Formula  Space group  Theory  Result
LaPd₂CuGa₂  Cmmm  r²SCAN  elastic constant C11 174 GPa; elastic constant C12 73.6 GPa; elastic constant C13 92.4 GPa; elastic constant C22 154 GPa; elastic constant C23 101 GPa; elastic constant C33 194 GPa
Fr₂Sr₂BiSb  P4mm  r²SCAN+rVV10  Bi quadrupolar coupling constant C_Q (absolute value) 107 MHz; highest ν_NQR(Bi) 17.9 MHz; EFG tensor eigenvalue V_zz for Sb 3.98 ×10²¹ V/m²; EFG asymmetry parameter η at the Sb site 0.00; Sb quadrupolar coupling constant C_Q (absolute value) 52.2 MHz; highest ν_NQR(Sb) 15.7 MHz
melilite-type Eu₂P₃N₇  -  r²SCAN  enthalpy of formation -1.0 eV per atom
C₁₆H₁₅NO  P1  r²SCAN+rVV10 shifted to the HSE06 gap  refractive index in the long-wavelength limit 1.77; high-frequency dielectric constant 3.12; refractive index n (λ = 589 nm) 1.81; Δn(λ → ∞) 0.201; Δn at 589 nm 0.225; Abbe number V_d 25
Hg(ClO₄)₂·6H₂O  P-3m1  r²SCAN+rVV10  number of 5d electrons per mercury atom in filled states 10; occupied Hg 5d band center relative to the valence band maximum -3.71 eV; number of 1s electrons per hydrogen atom in filled states 0.3; occupied H 1s band center relative to the valence band maximum -6.73 eV; number of 3p electrons per chlorine atom in filled states 1.4; occupied Cl 3p band center relative to the valence band maximum -7.44 eV
Ba₂Zn₄InGe₃  P-4m2  r²SCAN  CIELAB lightness L* 76; a* (CIELAB colour) 1; b* value -5; CIELAB chroma 5
Li3Pr2(BO3)3  P21/c  r²SCAN  electron density-of-states effective mass 6.5 m_e; CB effective density of states at 300 K 4.2e+20 per cm³; spacing of the two lowest CBs 0.00 eV; m_h* 2.3 m_e; m*_DOS,h 5.3 m_e; effective valence band density of states (300 K) 3.1e+20 per cm³
Zr₆CrTe₂  P-62m  r²SCAN  density of states at the Fermi level with spin-orbit coupling 0.67 per eV per atom